Computed values

PbRa2Se3 (space group Immm) | r²SCAN+rVV10 | occupation n_6s per Pb atom 2.0 | band center ε_6s − E_VBM of occupied Pb states -6.85 eV | occupation n_6p per Pb atom 1.6 | occupation n_4p per Se atom 5.2 | band center ε_4p − E_VBM of occupied Se states -0.97 eV
Au2BaZn4 (space group Pnma) | r²SCAN | DOS at EF with SOC 0.38 per eV per atom
Li2O4TiV (space group P2/m) | r²SCAN+U | net magnetization 0.0 μ_B/atom
La2N4Sr3 (space group C2/m) | r²SCAN | minimum La–N interatomic distance 2.38 Å | minimum Sr–N interatomic distance 2.61 Å
indium(I) sulfide (space group P31m) | r²SCAN+rVV10 | mean In Bader volume 24.2 Å^3 | mean S Bader volume 25.7 Å^3
NSTa (space group R-3m) | r²SCAN+rVV10 | electron DOS effective mass 2.0 mₑ | effective conduction band density of states (300 K) 7.2e+19 cm^-3 | energy separation between the two lowest conduction bands 0.00 eV | effective mass of holes 1.1 mₑ | valence-band density-of-states effective mass 3.2 mₑ | effective density of states at the valence band edge at 300 K 1.4e+20 cm^-3
AuGa2LaNi (space group P4/nmm) | r²SCAN | mean La Bader volume 21.6 Å^3 | mean Ni Bader volume 16.9 Å^3 | mean Au Bader volume 23.1 Å^3 | mean Ga Bader volume 16.7 Å^3
C9H15F3O3 (space group P63) | r²SCAN+rVV10 | mh* (∥ c) 3.4 mₑ
SrPdIn2Ge (space group I4mm) | r²SCAN | reflectance at 450 nm 60 % | reflectance at 550 nm 63 % | reflectance at 633 nm 55 % | reflectance at 650 nm 54 %
MnO4Ti (space group I-4m2) | r²SCAN+U | Mn local moment 2.63 μB
C9H14F6N3P (space group P-1) | r²SCAN+rVV10 | mean atomic volume 9 Å³/atom
Fe4Ge4Hf2Sc (space group Immm) | r²SCAN | product of resistivity and electron mean free path along the least favourable axis 34.6 ×10⁻¹⁶ Ω m²
C10H12N8S2Zn (space group C2/c) | r²SCAN+rVV10 | mean atomic volume 12 Å³/atom
Ta2Ru3Pt2 (space group C2/m) | r²SCAN | density of states at the Fermi energy 0.66 per eV per atom
Ge2La6MgSe14 (space group P3) | r²SCAN+rVV10 | energy above hull (E_hull) 0.0 meV atom⁻¹ | E_coh per atom 4.97 eV atom⁻¹ | density 5.74 g/cm^3
Co4Ge4Hf2Sc (space group Immm) | r²SCAN | net magnetization 0.0 μ_B/atom
Ba6O2Rh (space group C2/m) | r²SCAN+rVV10 | average Bader charge of Ba 0.80 e | average Bader charge of Rh -1.88 e | average Bader charge of O -1.47 e
KO8Se2Y (space group C2/m) | r²SCAN | mean atomic volume 17 Å³/atom
C8H7KO2Se (space group P21/c) | r²SCAN+rVV10 | shear modulus 7.0 GPa | E 18.1 GPa | Poisson's ratio (μ) 0.29 | density 1.94 g/cm^3 | bulk modulus (K) 13.7 GPa | universal anisotropy factor AU 0.74
AuCuGa2Y (space group P4/nmm) | r²SCAN | mean atomic volume 18 Å³/atom
Au7In2Sb2Zn (space group I4/mmm) | r²SCAN | formation energy -0.1 eV atom⁻¹
Pb8Ti8O23 (space group Pm) | r²SCAN+U | minimum Ti–O interatomic distance 1.75 Å | minimum Pb–O interatomic distance 2.47 Å
CrSc6Te2 (space group P-62m) | r²SCAN | plasma frequency 1.31 eV | square root of the mean-square Fermi velocity 1.61 ×10⁵ m/s | product of electrical resistivity ρ and carrier mean free path λ 47.2 ×10⁻¹⁶ Ω m² | ħω_p,min 1.16 eV | largest principal plasma frequency 1.58 eV | resistivity × MFP along the best axis 33.4 ×10⁻¹⁶ Ω m²
C32H20Cu2Mo4N4O17 (space group P-1) | HSE06 | calculated band-gap energy 3.3 eV